Simulation summary

We ran r²SCAN-D4//ωB97X-D3(BJ) on the vapor-phase elimination of atomic F from NbFCl₂ to give NbCl₂ (remark: not checked against measurements) and found that its bond cleavage energy at 0 K is 5.89 eV. We ran r²SCAN-D4//ωB97X-D3(BJ) on the gas-phase dissociation MoHCl2 → MoHCl + Cl (remark: not checked against measurements) and found that its bond cleavage energy at 0 K is 4.01 eV.